Simulation summary

single Mo atom on freestanding 1T-TiS2 monolayer with one S vacancy in the top S layer, adsorbed state for incidence from below
functional: r²SCAN+rVV10
remark: the spin state depends on the k-mesh
Hirshfeld spin population of Mo, N↑ − N↓: 0.12 μB
N↑ − N↓: 1.18 μB

Mo adatom on free-standing graphene with a divacancy having 4 edge C atoms substituted by N, at the saddle point for penetration through the sheet
functional: r²SCAN+rVV10
remark: the spin state depends on the k-mesh
Hirshfeld spin population of Mo, N↑ − N↓: 3.06 μB
N↑ − N↓: 3.99 μB

one Mo atom on free-standing monolayer 1H-MoS2 with two neighbouring empty S columns, at its deepest site
functional: r²SCAN+rVV10
Hirshfeld spin population of Mo, N↑ − N↓: 0.00 μB
N↑ − N↓: 0 μB

single molybdenum adatom on suspended monolayer NbS2 (1H polytype) without defects, most stable binding configuration
functional: rev-vdW-DF2
Hirshfeld spin population of Mo, N↑ − N↓: 0.00 μB
N↑ − N↓: 0 μB